DFT results

Task: estimate the DFT (PBEsol) result for SrPt<sub>2</sub>In<sub>3</sub> (space group Cmcm).
Answer: lowest optical phonon at the zone centre (negative if imaginary) 39.91 cm⁻¹

Q: What does HSE06 hybrid DFT give for the (100) face of TiSiNbGe<sub>3</sub> (space group C2) (6.4 Å film)?
A: The work function is 4.3 eV.

Task: estimate the DFT-LDA result for a neutral Sc-site vacancy (site 3 of 3) in Sc<sub>5</sub>Se<sub>4</sub>S (space group Immm) (30-atom cell).
Answer: density of states within about 0.4 eV of the Fermi level 0.583 states/eV per atom

Task: estimate the HSE06 hybrid DFT result for As incorporated on the Sb sublattice (site 5 of 5) in Ga<sub>5</sub>AlPSb<sub>5</sub> (space group P1) (1 in 10) (remark: doubtful: it includes the strain energy of another functional's geometry).
Answer: substitution energy -0.6 eV

Task: estimate the r2SCAN meta-GGA result for a neutral P-site vacancy (8-fold site) in CaRh<sub>4</sub>P<sub>3</sub> (space group P4/mmm) (32-atom cell).
Answer: density of states within about 0.4 eV of the Fermi level 0.332 states/eV per atom

Task: estimate the r2SCAN meta-GGA result for Ga substituting for Ti in TiCu2Al (space group Fm-3m) (12.5% Ga).
Answer: lattice constant a 5.981 Å, mean distance from the doped site to its 8 nearest neighbours 2.525 Å and change in volume per atom 0.040 %

Task: estimate the PET-MAD-S 1.6 (machine-learned potential) result for HfTiCu (space group P4/mmm).
Answer: formation energy -0.1 eV/atom

Q: What does rMS-RPBEl give for a neutral Sb-on-Ti antisite in TiV<sub>5</sub>Sb<sub>2</sub> (space group P-4m2) (32-atom cell, from the pure elements) (remark: doubtful: it includes the strain energy of another functional's geometry)?
A: The formation energy is 2.5 eV.

Task: estimate the SevenNet-l3i5 (machine-learned potential) result for the (110) face of HfTi<sub>2</sub>C<sub>2</sub>N (space group I4mm) (4.4 Å film).
Answer: surface energy 1.4 J/m2

Q: What does EAM (force field) give for Pt3Pd2Cu (space group P-3m1) (remark: without LO-TO splitting)?
A: The highest zone-center phonon is 231 cm-1.

Task: estimate the SG4 result for a neutral W-site vacancy (site 2 of 2) in NbW<sub>4</sub>MoC<sub>6</sub> (space group P-6m2) (48-atom cell).
Answer: density of states within about 0.4 eV of the Fermi level 0.289 states/eV per atom

Q: What does r²SCAN+D3(BJ) give for BaCdBiF (space group P4/nmm)?
A: The calculated band gap is 0.5 eV.

Task: estimate the HSEsol result for Sc substituting for Nb (6-fold site) in Nb3Si2 (space group P4/mbm) (1 in 18).
Answer: density of states within about 0.4 eV of the Fermi level 0.407 states/eV per atom

Q: What does HSE06 hybrid DFT give for Nb incorporated on the Hf sublattice in Hf<sub>2</sub>InN (space group P6<sub>3</sub>/mmc) (1 in 16)?
A: The density of states within about 0.4 eV of the Fermi level is 0.287 states/eV per atom.

Task: estimate the DFT-LDA result for a neutral Hf-on-Pd antisite (site 1 of 4) in HfPd<sub>9</sub>Sn<sub>2</sub> (space group P4/mmm) (24-atom cell, from the pure elements) (remark: doubtful: it includes the strain energy of another functional's geometry).
Answer: formation energy 1.5 eV

Task: estimate the HSE06 hybrid DFT result for Fe substituting for Al (next to 5 Al, 4 Ni and 4 Pt) in RhPtNiAl3 (space group P4mm) (1 in 12).
Answer: density of states within about 0.4 eV of the Fermi level 0.295 states/eV per atom, spin polarisation near the Fermi level -14.09 %, net spin moment of the cell 3.857 μB and largest spin moment on one atom 3.483 μB

Q: What does HSE06 hybrid DFT give for Br incorporated on the S sublattice (site 1 of 2) in Sc<sub>4</sub>S<sub>3</sub> (space group Cmmm) (1 in 12)?
A: The density of states within about 0.4 eV of the Fermi level is 0.449 states/eV per atom.

Task: estimate the r²SCAN+D3(BJ) result for Sb substituting for S (site 4 of 7) in NbW3S7Se (space group Cm) (1 in 14).
Answer: lattice constant a 26.07 Å, lattice constant b 3.229 Å, lattice constant c 5.569 Å, mean distance from the doped site to its 3 nearest neighbours 2.817 Å and change in volume per atom 2.911 %

Task: estimate the r2SCAN meta-GGA result for CaIrIn<sub>4</sub> (space group Pmma).
Answer: volume 23 Å³/atom

Q: What does HSE06 hybrid DFT give for NiPd<sub>3</sub>Au<sub>3</sub>In<sub>2</sub> (space group Cm)?
A: The formation energy is -0.4 eV/atom.

Q: What does DFT (PBEsol) give for a neutral Co-site vacancy in Nb<sub>4</sub>CoAs (space group P4/mcc) (24-atom cell)?
A: The density of states within about 0.4 eV of the Fermi level is 0.886 states/eV per atom.

Q: What does DFT (PBEsol) give for TiIrZnGa (space group F-43m)?
A: The volume is 14 Å³/atom.

Task: estimate the DFT (PBEsol) result for Ga2Al3As2Sb3 (space group R3m).
Answer: elastic constant C44 28.61 GPa, Poisson's ratio (Hill average) 0.271, Vickers hardness (empirical estimate) 4.730 GPa, longitudinal speed of sound in a polycrystal 4.650 km/s, transverse speed of sound in a polycrystal 2.605 km/s and elastic Debye temperature 289.7 K

Q: What does SOGGA give for the (110) face of VCrFe<sub>2</sub> (space group F-43m) (4.0 Å film) (remark: doubtful: it includes the strain energy of another functional's geometry)?
A: The surface energy is 3.1 J/m2.

Task: estimate the HSE06 hybrid DFT result for a neutral Fe vacancy in CaFe2Al3 (space group Cmcm) (24-atom cell, from the pure elements) (remark: doubtful: it includes the strain energy of another functional's geometry).
Answer: formation energy 1.3 eV

Q: What does r2SCAN meta-GGA give for a neutral H interstitial in Cd<sub>3</sub>Hg<sub>3</sub>Se<sub>2</sub>Te<sub>4</sub> (space group P1) (24-atom cell)?
A: The largest shift of a host atom is 0.629 Å.

Q: What does r2SCAN meta-GGA give for In incorporated on the Cd sublattice (next to 1 Se and 3 Te) in CdHgSeTe (space group P2) (1 in 6)?
A: The lattice constant a is 7.699 Å, the lattice constant b is 4.320 Å, the lattice constant c is 10.23 Å, the mean distance from the doped site to its 4 nearest neighbours is 2.994 Å and the change in volume per atom is -0.815 %.

Q: What does HSE06 hybrid DFT give for FeIr<sub>2</sub>Ni<sub>8</sub> (space group C2/m)?
A: The magnetic moment is 1.0 μB/atom.

Task: estimate the HSE06 hybrid DFT result for Y<sub>2</sub>Au<sub>2</sub>Sn (space group P4<sub>2</sub>/mnm).
Answer: density of states within about 0.4 eV of the Fermi level 0.356 states/eV per atom

Task: estimate the DFT (PBEsol) result for the (100) surface of Na2TlNbO4 (space group I-42m) (5.9 Å film).
Answer: electron affinity 3.3 eV

Q: What does HSE06 hybrid DFT give for Mo incorporated on the Cu sublattice in L10 AuCu (1 in 16)?
A: The substitution energy is 2.6 eV.

Task: estimate the DFT (PBEsol) result for CaCd<sub>3</sub>O<sub>2</sub>S<sub>2</sub> (space group Pmm2).
Answer: electron effective mass 0.15 m_e